| Formula | Space group | Method | Result |
|---|---|---|---|
| Ta3VCr7Al | P3m1 | r2SCAN meta-GGA | Ta-5d N(E_F) per eV per Ta atom 0.34; V-3d N(E_F) per eV per V atom 0.56; Cr-3d N(E_F) per eV per Cr atom 0.78; Al-3p N(E_F) per eV per Al atom 0.12 |
| Ce2Cu2O2TeSe | P4mm | r2SCAN meta-GGA | effective density of states at the valence band edge at 300 K 3.2e+20 per cm³; energy offset ΔE to the next same-spin valence band 0.08 eV; energy separation between the spin-up and spin-down valence-band maxima 0.75 eV |
| Fe3Si4 | C2/m | r2SCAN meta-GGA | magnetization M 0.00 μB per atom |
| MnSeS | R3m | r2SCAN+rVV10 | highest spin moment in any atom-centred sphere 3.02 μ_B |
| VS | Cmcm | r2SCAN meta-GGA | pressure derivative of the band gap -24.6 meV/GPa; calculated derivative of the band gap with respect to ln V 2.36 eV; calculated volume deformation potential of the minimum direct band gap 2.12 eV; logarithmic volume derivative of the magnetic moment 0.50; modulus of hydrostatic compression 95.7 GPa |
| Ga2PtTi | P4/mmm | r2SCAN meta-GGA | elastic tensor component C11 232 GPa; elastic tensor component C12 138 GPa; elastic tensor component C13 115 GPa; elastic tensor component C33 226 GPa; elastic tensor component C44 73.6 GPa; elastic tensor component C66 64.0 GPa |
| KTl2CdCl5 | Immm | r2SCAN+rVV10 shifted to the HSE06 gap | refractive index for 589 nm light polarised parallel to the a-axis 1.89; refractive index along the b axis at 589 nm 1.89; index of refraction for c-polarized light (589 nm) 1.97 |
| NiLaN3 | C2/m | r2SCAN meta-GGA | elastic tensor component C46 -0.9 GPa |
| PdRb4SbCl12 | P4/mmm | r2SCAN meta-GGA | average on-site plus induced spin moment μ_s per Sb 0.29 μ_B |
| YCu5 | F-43m | r2SCAN meta-GGA | elastic tensor component C11 173 GPa; elastic tensor component C12 94.9 GPa; elastic tensor component C44 34.0 GPa |
| CsNaNpF6 | P-31c | r2SCAN+U | site-projected magnetic moment of Np 2.58 μ_B |
| BaMn2(PO4)2 | C2 | r2SCAN+U | NN P–O separation 1.53 Å; NN Mn–O separation 2.05 Å; NN Ba–O separation 2.72 Å |
| Ba6Na2Si4O15 | P21/c | r2SCAN meta-GGA | E_f -3.11 eV atom⁻¹ |
| Cu2P3O10 | P21/m | r2SCAN meta-GGA | bulk modulus B 95 GPa |
| Sr2FeH6 | Fm-3m | HSE06 hybrid DFT | calculated min. direct gap 3.78 eV; calculated electronic band gap E_g with SOC included 3.70 eV |
| IrCoZr | Imma | r2SCAN meta-GGA | site-projected magnetic moment of Zr -0.06 μ_B; site-projected magnetic moment of Co 1.73 μ_B; site-projected magnetic moment of Ir 0.20 μ_B |
| PbRb2GeI6 | Fm-3m | r2SCAN+rVV10 | electric field gradient V_zz at Rb 0.00 ×10²¹ V/m²; electric field gradient V_zz at Pb 0.00 ×10²¹ V/m²; electric field gradient V_zz at Ge 0.00 ×10²¹ V/m²; electric field gradient V_zz at I 40.2 ×10²¹ V/m²; asymmetry parameter η of the I EFG tensor 0.00; magnitude of e²qQ/h at the I site 669 MHz |
| BeTlRbCl4 | P21/m | r2SCAN+rVV10 | valence-band separation E_v1 − E_v2 0.00 eV |
| ZnPtBaGe2 | I-4m2 | r2SCAN meta-GGA | Ba-5d N(E_F) per eV per Ba atom 0.42; Pt-5d N(E_F) per eV per Pt atom 0.33; Zn-3d N(E_F) per eV per Zn atom 0.018; Ge-4s N(E_F) per eV per Ge atom 0.046; Ge-4p N(E_F) per eV per Ge atom 0.44 |
| EuBa2O4 | I4/mmm | r2SCAN meta-GGA | average volume per atom 18.4 Å3/atom |
| Sn2NiCe | Cmcm | r2SCAN meta-GGA | NN Ni–Sn separation 2.46 Å; NN Ce–Sn separation 3.37 Å |
| Sr5Ga2P6 | Pbam | r2SCAN+rVV10 | average volume per atom 24.9 Å3/atom |
| RhP | Pnma | r2SCAN meta-GGA | CIE 1976 lightness 73; color coordinate a* -2; CIELAB b* (+ yellow, − blue) -4; CIELAB chroma C* 5 |
| BiTaTi4 | P-1 | r2SCAN meta-GGA | average volume per atom 18.9 Å3/atom |
| MnVZr | Amm2 | r2SCAN meta-GGA | highest spin moment in any atom-centred sphere 3.00 μ_B |
| Zn3Ag5Ba2 | P-4m2 | r2SCAN meta-GGA | electronic DOS at the Fermi energy 0.35 per eV per atom |
| Sn4PdRuCa2 | Amm2 | r2SCAN meta-GGA | elastic tensor component C44 33.1 GPa; elastic tensor component C55 40.5 GPa; elastic tensor component C66 64.8 GPa |
| Zn3Ni4Ta | P4/mmm | r2SCAN meta-GGA | electron occupation of the 5d subshell per tantalum atom 4.2; band center ε_5d − E_F of occupied Ta states -2.74 eV; electron occupation of the 3d subshell per nickel atom 9.0; band center ε_3d − E_F of occupied Ni states -2.02 eV; electron occupation of the 3d subshell per zinc atom 10; band center ε_3d − E_F of occupied Zn states -7.48 eV |
| UCdTl2Br8 | P2/m | r2SCAN+U | mean Bader effective charge Q_B of Tl 0.73 e; mean Bader effective charge Q_B of Cd 1.08 e; mean Bader effective charge Q_B of U 2.27 e; mean Bader effective charge Q_B of Br -0.60 e |
| C13H9NO5 | P-1 | r2SCAN+rVV10 | convex hull distance ΔE_hull 271 meV per atom; cohesive energy E_c 5.31 eV atom⁻¹; crystallographic density D_x 1.59 g cm⁻³ |
| PdIr3Ca2Si4 | P-4m2 | r2SCAN meta-GGA | mean Bader effective charge Q_B of Ca 1.42 e; mean Bader effective charge Q_B of Ir -2.00 e; mean Bader effective charge Q_B of Pd -0.70 e; mean Bader effective charge Q_B of Si 0.97 e |
| CuPtMg2 | Pmmm | r2SCAN meta-GGA | real permittivity ε′ at 633 nm -17; imaginary part of the relative permittivity at 633 nm 13 |